DFT results

formula  space group  system  theory  remark  result
chalcopyrite MgSiAs2  I-42d  Ag substituting for Si, 1 in 16  r²SCAN+D3(BJ)  -  net spin moment of the cell 3 μB; largest spin moment on one atom 0.265 μB
cubic calcium metasilicate perovskite  -  calcium-site cobalt, 25% Co doping  r²SCAN+rVV10  -  net spin moment of the cell 3 μB
Al$_{4}$In$_{3}$N$_{7}$  Imm2  nitrogen-site carbon (next to 3 Al and 1 In), on 1 of 14 sublattice sites  DFT-LDA  doubtful: the moment doesn't fit the electron count, so bands are partly filled on this k-mesh  net spin moment of the cell 0.881 μB; largest spin moment on one atom 0.454 μB
scandium oxyfluoride  Pnma  oxygen-site nitrogen, on 1 of 16 sublattice sites  AM05  -  net spin moment of the cell 1 μB; largest spin moment on one atom 0.805 μB
ZnAgRbSe$_{2}$  C2/m  silver-site nickel, on 1 of 6 sublattice sites  DFT (PBEsol)  -  net spin moment of the cell 1 μB; largest spin moment on one atom 0.671 μB
GaS  R-3m  Mo substituting for S, 1 in 14  r²SCAN+rVV10  -  net spin moment of the cell 2 μB; largest spin moment on one atom 1.829 μB
SnAl$_{2}$O$_{5}$  Cmcm  tin-site vanadium, on 1 of 6 sublattice sites  DFT (PBEsol)  -  net spin moment of the cell 1 μB; largest spin moment on one atom 0.790 μB
silica  I-42d  silicon-site gallium, on 1 of 16 sublattice sites  r2SCAN meta-GGA  -  net spin moment of the cell 1 μB; largest spin moment on one atom 0.127 μB
ScLuLa$_{2}$O$_{6}$  P-6m2  oxygen-site chlorine (next to 3 Lu), on 1 of 24 sublattice sites  r²SCAN+D3(BJ)-ATM  -  net spin moment of the cell 1 μB; largest spin moment on one atom 0.060 μB
zinc selenide  -  zinc-site scandium, on 1 of 16 sublattice sites  r2SCAN meta-GGA  doubtful  net spin moment of the cell 0.926 μB; largest spin moment on one atom 0.553 μB
aluminum antimonide  -  aluminum-site chromium, on 1 of 16 sublattice sites  DFT-LDA  -  net spin moment of the cell 3 μB; largest spin moment on one atom 3.014 μB
Cs₂ZnPo₂  C2/c  Al-for-Zn substitution, sublattice concentration 1/6  HSE06 hybrid DFT  doubtful  net spin moment of the cell 0.500 μB; largest spin moment on one atom 0.092 μB
W$_{3}$Se$_{2}$Te$_{4}$  P3m1  selenium-site arsenic (site 2 of 2), on 1 of 8 sublattice sites  BEEF-vdW  doubtful  net spin moment of the cell 0.245 μB; largest spin moment on one atom 0.037 μB
SrNi2ZnF8  Cmmm  S substituting for F (next to 2 Ni and 1 Zn), 1 in 32  r²SCAN+rVV10  -  net spin moment of the cell 17 μB; largest spin moment on one atom 1.761 μB
Al$_{7}$InP$_{5}$As$_{3}$  Cm  neutral aluminum vacancy (site 7 of 7), 32-atom host supercell  r2SCAN meta-GGA  -  net spin moment of the cell 1.002 μB
CdZn5SeTe5  P3m1  Sb substituting for Se, 1 in 4  DFT (PBEsol)  doubtful: the moment doesn't fit the electron count, so bands are partly filled on this k-mesh  net spin moment of the cell 0.556 μB; largest spin moment on one atom 0.109 μB
AlCoMn$_{2}$  F-43m  cobalt-site antimony, on 1 of 8 sublattice sites  r²SCAN+rVV10  doubtful: the moment doesn't fit the electron count, so bands are partly filled on this k-mesh  net spin moment of the cell 69.33 μB; largest spin moment on one atom 3.899 μB
antiperovskite Sm₃AlC  -  neutral aluminum monovacancy, simulation box of 40 atoms  r2SCAN meta-GGA  doubtful  net spin moment of the cell 134.4 μB
Sc4Cu4PO7  P-3m1  far pair  r²SCAN+rVV10  -  net spin moment of the cell 1.975 μB; largest spin moment on one atom 0.235 μB
cubic SrTiO3  Pm-3m  Ir substituting for Ti, 1 in 8  WC  -  net spin moment of the cell 1 μB; largest spin moment on one atom 0.425 μB
RbC$_{2}$N$_{2}$I$_{3}$  Pmmn  iodine-site tellurium (1-fold site), on 1 of 12 sublattice sites  r²SCAN+rVV10  -  net spin moment of the cell 1 μB; largest spin moment on one atom 0.194 μB
BaCo2F6  P-31m  Fe substituting for Co, 1 in 6  r²SCAN+rVV10  -  net spin moment of the cell 19 μB; largest spin moment on one atom 3.600 μB
calcium orthovanadate  C2/m  vanadium-site cobalt, on 1 of 8 sublattice sites  r²SCAN+rVV10  -  net spin moment of the cell 4 μB; largest spin moment on one atom 2.343 μB
Cu$_{2}$CaGeS$_{4}$  I-42m  sulfur-site chlorine, on 1 of 16 sublattice sites  DFT (PBEsol)  -  net spin moment of the cell 0.929 μB; largest spin moment on one atom 0.137 μB
Sn$_{2}$V$_{2}$NbS$_{10}$  P-3m1  tin-site bismuth, on 1 of 6 sublattice sites  r²SCAN+D3(BJ)  doubtful  net spin moment of the cell 7.41 μB
Ti$_{3}$Si$_{4}$C$_{7}$  R3m  silicon-site aluminum (site 4 of 4), 25% Al doping  mBEEF  doubtful  net spin moment of the cell 0.491 μB; largest spin moment on one atom 0.211 μB
HfFe2Ge  Fm-3m  neutral Hf vacancy, 32-atom cell  r²SCAN+rVV10  doubtful: the moment doesn't fit the electron count, so bands are partly filled on this k-mesh  net spin moment of the cell 26.81 μB; largest spin moment on one atom 2.595 μB
Na₂MnSnBr₆  R3  neutral antisite Br on the Sn sublattice, simulation box of 40 atoms  rVV10  -  net spin moment of the cell 17 μB; largest spin moment on one atom 4.296 μB
cadmium diarsenide  I4$_{1}$22  cadmium-site tantalum, on 1 of 8 sublattice sites  DFT (PBEsol)  doubtful: the moment doesn't fit the electron count, so bands are partly filled on this k-mesh  net spin moment of the cell 0.852 μB; largest spin moment on one atom 0.462 μB
sodium tungstate  I4$_{1}$/amd  tungsten-site tantalum, on 1 of 4 sublattice sites  r2SCAN meta-GGA  -  net spin moment of the cell 1 μB; largest spin moment on one atom 0.208 μB
Au$_{2}$KRbS$_{2}$  Amm2  sulfur-site phosphorus (6-fold site), on 1 of 8 sublattice sites  r2SCAN meta-GGA  -  net spin moment of the cell 1 μB; largest spin moment on one atom 0.354 μB
VMg$_{2}$O$_{4}$  Fd-3m  vanadium-site silver, on 1 of 4 sublattice sites  HSE06 hybrid DFT  doubtful  net spin moment of the cell 2 μB